At the r²SCAN+D3(BJ) level, TaMo$_3$S$_7$Se (P3m1, #156) shows a density of states N(E) averaged over approximately E$_F$ ± 0.4 eV of 0.188 states/eV per atom.

At the optB88-vdW level, a neutral vacant Ir site (VIr) in Ru$_2$IrSi$_3$ (P4/mmm, #123) (24-atom cell, from the pure elements) (remark: doubtful: it includes the strain energy of another functional's geometry) shows a formation energy of -0.20 eV.

At the GGA-PBEsol level, Ni$_3$PtPd$_3$Al (C2/c, #15) (remark: doubtful) shows a magnetic moment per atom of 0.25 μ_B/atom.

At the r2SCAN meta-GGA level, a (100)-oriented HfTa$_2$Ge$_2$ surface (P4/mbm, #127) (13.9 Å film) shows an average nearest-neighbor distance ⟨d$_{NN}$⟩ of 2.647 Å, a slab thickness between the outermost nuclei of 12.48 Å and a closest atom–atom distance of 2.577 Å.

According to GGA-PBEsol, a (110)-cut slab of YAuCuIn (about 10 Å thick, with Pt for the outermost Au) has a workfunction of 3.73 eV.

According to GGA-PBEsol, a (100)-oriented CaNi$_4$Sb$_2$ surface (P4$_2$/mnm, #136) (3.8 Å film) has a γ$_{surf}$ of 1.37 J m-2.

At the GGA-PBEsol level, a (100)-oriented Nb$_4$SiBi$_2$ surface (I4/mcm, #140) (10.5 Å film) shows a γ$_{surf}$ of 1.57 J m-2.

At the GGA-PBEsol level, the (010) surface of Ga5P4Sb (Cm) (5.9 Å film) shows a γ$_{surf}$ of 0.80 J m-2.

According to HISS+SOC, a (110)-oriented half-Heusler LiZnAs surface (8.3 Å film) has a conduction band minimum below the vacuum level of 2.63 eV.

At the r2SCAN meta-GGA level, a (100)-oriented TaNiP surface (Pnma, #62) (6.0 Å film) shows a density of states N(E) averaged over approximately E$_F$ ± 0.2 eV of 0.713 states/eV per atom.

According to LAK, LiGeBiTe$_3$ (P3m1, #156) (remark: doubtful: it includes the strain energy of another functional's geometry) has a formation energy of -0.26 eV per atom.

According to GFN1-xTB (tight binding), neutral H at an interstitial site ($\mathrm{H_{i}}$) in GeSi$_5$ (R3, #146) (48-atom cell) has a theoretical widest DOS gap near the Fermi level E$_F$ of 0.341 eV and a theoretical ε(lowest unoccupied) − ε(highest occupied) of 0.000 eV.

At the BEEF-vdW level, a neutral Y vacancy in YRhBi2 (P4/nmm) (32-atom cell) shows a density of states N(E) averaged over approximately E$_F$ ± 0.4 eV of 0.668 states/eV per atom.

At the HSEsol level, Mo2S2SeTe (Cm) shows a theoretical minimum direct energy gap of 1.720 eV.

At the HSE12s level, PdAu$_{14}$In (Amm2, #38) shows a density of states N(E) averaged over approximately E$_F$ ± 0.4 eV of 0.227 states/eV per atom.

At the MS-PBEl level, a neutral Se-on-C antisite in Hf4AlC2Se (P-6m2) (32-atom cell) shows a density of states N(E) averaged over approximately E$_F$ ± 0.4 eV of 0.263 states/eV per atom.